DFT results

Q: What does PBEsol give for Si: silicon with 2 B and 1 N added, and 2 Si removed, in charge state −1, structure 3faf3a?
A: The energy relative to the initial configuration is -0.43 eV.